Computed values

Q: What does DFT-r2SCAN give for La₂GaSn (Amm2, no. 38)?
A: The abs. cross section per particle volume (small sphere in water, 400–700 nm) is 14 μm²/μm³ and the abs. cross section per particle volume (small sphere in water, 700–1350 nm) is 4.7 μm²/μm³.

Task: estimate the r2SCAN+rVV10 result for ZnGaAlTe₄ (I4̄, no. 82).
Answer: elastic tensor component C11 55.2 GPa, elastic tensor component C12 25.4 GPa, elastic tensor component C13 28.9 GPa, elastic tensor component C33 58.5 GPa, elastic tensor component C44 31.4 GPa and elastic tensor component C66 29.8 GPa

Q: What does r2SCAN+rVV10 give for CH5BN2S (Pnma)?
A: The formation enthalpy is -0.26 eV atom⁻¹.

Q: What does r2SCAN shifted to the HSE06 gap give for La₄OS₄Cl₂ (Cmc2₁, no. 36)?
A: The direct-transition absorption onset at α = 1 × 10⁴ cm⁻¹ is 3.95 eV, the calculated offset of the absorption onset above the band gap is 0.06 eV, the direct-transition absorption onset at α = 10 × 10⁴ cm⁻¹ is 4.18 eV, the coefficient of direct absorption for 589 nm light is 0.00 per μm and the ideal solar cell efficiency for a 0.5 μm thick absorber with direct absorption only is 0.1 %.

Task: estimate the DFT-HSE06 result for C13H12MnN8 (P-1).
Answer: calculated Eg 1.94 eV

Task: estimate the r2SCAN+U+rVV10 result for Rb₂KWCl₈ (P1̄, no. 2).
Answer: mean Bader charge on rubidium atoms 0.87 e, mean Bader charge on potassium atoms 0.87 e, mean Bader charge on tungsten atoms 2.38 e and mean Bader charge on chlorine atoms -0.62 e

Q: What does DFT-r2SCAN give for YZnAl₂ (Cmcm, no. 63)?
A: The Y 4d electron count per atom (filled states) is 2.4, the Y 4d-band center vs. EF (occupied states) is -2.26 eV, the Zn 3d electron count per atom (filled states) is 9.9, the Zn 3d-band center vs. EF (occupied states) is -7.84 eV, the Al 3p electron count per atom (filled states) is 2.5 and the Al 3p-band center vs. EF (occupied states) is -3.15 eV.

Task: estimate the DFT-r2SCAN result for Bi₂CdO₆ (P321, no. 150).
Answer: avg. Bader vol. (Bi) 12.8 Å^3, avg. Bader vol. (Cd) 14.6 Å^3 and avg. Bader vol. (O) 14.1 Å^3

Q: What does DFT-r2SCAN give for Ba5V3O12Cl (P63/m)?
A: The bulk modulus K is 61 GPa.

Task: estimate the DFT-r2SCAN result for TaWMoMn (F4̄3m, no. 216).
Answer: Ta 5d PDOS at EF (states/eV/Ta atom) 0.20, W 5d PDOS at EF (states/eV/W atom) 0.19, Mo 4d PDOS at EF (states/eV/Mo atom) 0.27 and Mn 3d PDOS at EF (states/eV/Mn atom) 0.30

Task: estimate the r2SCAN+rVV10 result for Ba₄TeSe₃ (Pmmm, no. 47).
Answer: elastic tensor component C44 14.6 GPa, elastic tensor component C55 39.1 GPa and elastic tensor component C66 14.7 GPa

Q: What does DFT-r2SCAN give for Pd₄Au (Immm, no. 71)?
A: The avg. Bader vol. (Pd) is 15.1 Å^3 and the avg. Bader vol. (Au) is 17.1 Å^3.